Task: estimate the r2SCAN+SOC result for a neutral Al-on-Ti antisite (site 2 of 3) in Ti5TaAl2C4 (P-3m1) (48-atom cell).
Answer: DOS near E_F (about ±0.4 eV) 0.331 states/eV per atom

Task: estimate the r2SCAN+SOC result for La5CSe4 (I4, #79).
Answer: DOS near E_F (about ±0.4 eV) 0.459 states/eV per atom

Task: estimate the PBEsol result for a neutral Zn vacancy (site 1 of 3) in Ca2MgZn4Al3 (P-4m2) (30-atom cell).
Answer: DOS near E_F (about ±0.4 eV) 0.447 states/eV per atom

Task: estimate the HSE06 result for neutral antisite rhodium on the yttrium sublattice (Rh_Y) in Y3Rh2AgIn3 (P31m, #157) (27-atom supercell).
Answer: DOS near E_F (about ±0.4 eV) 0.454 states/eV per atom

Q: What does HSE06 give for CoNbGe2 (P4/nmm)?
A: The DOS near E_F (about ±0.4 eV) is 0.356 states/eV per atom.

Q: What does LDA give for neutral antisite phosphorus on the nickel sublattice (P_Ni) in UNi2P2 (I4/mmm, #139) (25-atom supercell)?
A: The DOS near E_F (about ±0.4 eV) is 1.265 states/eV per atom, the spin polarization P close to the Fermi level is 27.99 %, the total magnetization of the cell is 5.307 μB and the largest on-site spin moment is 0.955 μB.

Task: estimate the OFR2 result for BaScAu (P4/nmm, #129).
Answer: DOS near E_F (about ±0.4 eV) 1.301 states/eV per atom

Task: estimate the MS-PBEl result for ScZrIrAg (F-43m, #216).
Answer: DOS near E_F (about ±0.4 eV) 0.699 states/eV per atom

Task: estimate the r²SCAN result for a neutral As vacancy (site 3 of 3) in Ga2NAs (Pm) (24-atom cell).
Answer: DOS near E_F (about ±0.4 eV) 0.128 states/eV per atom

Task: estimate the PBEsol result for neutral hydrogen at an interstitial site (H_i) in vanadium disilicide (VSi2) (I4/mmm, #139) (27-atom supercell).
Answer: DOS near E_F (about ±0.4 eV) 0.396 states/eV per atom

Task: estimate the r²SCAN result for Hf3Ta2NbN6 (P3m1, #156).
Answer: DOS near E_F (about ±0.4 eV) 0.277 states/eV per atom

Q: What does LDA give for Zr6C5 (C2/m, #12)?
A: The DOS near E_F (about ±0.4 eV) is 0.303 states/eV per atom.